Relaxed structures from a DFT study of BH3 adsorbed on Ir(111) precovered with 13.6 F per nm²

They can include metastable forms and reference structures, such as a clean host or a free molecule. Learned potentials proposed many of the starting structures, and made any amorphous part.

A slab (BF14H3Ir96), relaxed in rev-vdW-DF2 with the first 64 atoms held:
114
Lattice="10.9144 0 0 -5.4572 9.4522 0 0 0 27.5" pbc="T T F"
Ir 1.364 0.788 6
Ir 4.093 0.788 6
Ir 6.822 0.788 6
Ir 9.55 0.788 6
Ir 0 3.151 6
Ir 2.729 3.151 6
Ir 5.457 3.151 6
Ir 8.186 3.151 6
Ir -1.364 5.514 6
Ir 1.364 5.514 6
Ir 4.093 5.514 6
Ir 6.822 5.514 6
Ir -2.729 7.877 6
Ir 0 7.877 6
Ir 2.729 7.877 6
Ir 5.457 7.877 6
Ir 0 0 8.228
Ir 2.729 0 8.228
Ir 5.457 0 8.228
Ir 8.186 0 8.228
Ir -1.364 2.363 8.228
Ir 1.364 2.363 8.228
Ir 4.093 2.363 8.228
Ir 6.822 2.363 8.228
Ir -2.729 4.726 8.228
Ir 0 4.726 8.228
Ir 2.729 4.726 8.228
Ir 5.457 4.726 8.228
Ir -4.093 7.089 8.228
Ir -1.364 7.089 8.228
Ir 1.364 7.089 8.228
Ir 4.093 7.089 8.228
Ir 0 1.575 10.456
Ir 2.729 1.575 10.456
Ir 5.457 1.575 10.456
Ir 8.186 1.575 10.456
Ir -1.364 3.938 10.456
Ir 1.364 3.938 10.456
Ir 4.093 3.938 10.456
Ir 6.822 3.938 10.456
Ir -2.729 6.301 10.456
Ir 0 6.301 10.456
Ir 2.729 6.301 10.456
Ir 5.457 6.301 10.456
Ir -4.093 8.665 10.456
Ir -1.364 8.665 10.456
Ir 1.364 8.665 10.456
Ir 4.093 8.665 10.456
Ir 1.364 0.788 12.684
Ir 4.093 0.788 12.684
Ir 6.822 0.788 12.684
Ir 9.55 0.788 12.684
Ir 0 3.151 12.684
Ir 2.729 3.151 12.684
Ir 5.457 3.151 12.684
Ir 8.186 3.151 12.684
Ir -1.364 5.514 12.684
Ir 1.364 5.514 12.684
Ir 4.093 5.514 12.684
Ir 6.822 5.514 12.684
Ir -2.729 7.877 12.684
Ir 0 7.877 12.684
Ir 2.729 7.877 12.684
Ir 5.457 7.877 12.684
Ir 6.833 2.349 14.929
Ir -1.352 2.356 14.929
Ir 1.366 2.363 14.947
Ir 4.099 2.358 14.944
Ir -2.726 4.723 14.857
Ir 0.016 4.73 14.921
Ir 2.733 4.722 14.949
Ir 5.458 4.729 14.926
Ir -4.089 7.092 14.928
Ir -1.343 7.088 14.923
Ir 4.101 7.091 14.949
Ir -2.72 9.442 14.948
Ir 0.007 9.447 14.948
Ir 0.012 0 14.956
Ir 1.377 7.088 14.95
Ir 2.741 9.447 14.95
Ir 6.829 3.935 17.044
Ir -0.003 1.594 17.099
Ir 2.736 1.572 17.092
Ir 5.477 1.579 17.09
Ir 8.202 1.589 17.093
Ir -1.379 3.949 17.129
Ir 1.357 3.938 17.096
Ir 4.117 3.937 17.087
Ir -2.716 6.27 17.129
Ir 0.008 6.295 17.088
Ir 2.744 6.296 17.097
Ir 5.487 6.292 17.089
Ir -4.069 8.639 17.1
Ir -1.358 8.645 17.096
Ir 1.377 8.664 17.098
Ir 4.109 8.662 17.101
H -1.29 3.963 18.792
H -2.651 6.327 18.793
F -0.001 1.586 18.999
F 2.743 1.571 18.984
F 5.503 1.614 18.986
F 8.201 1.613 18.999
F 1.359 3.944 18.996
F 4.162 3.935 18.984
B -2.414 4.89 19.03
F 0.033 6.303 18.997
F 2.755 6.29 18.988
F 5.51 6.271 18.996
F -4.069 8.636 18.999
F -1.35 8.635 18.996
F 1.383 8.667 18.989
F 4.114 8.659 18.992
F 7.286 4.192 19.21
H -1.865 5.207 20.058
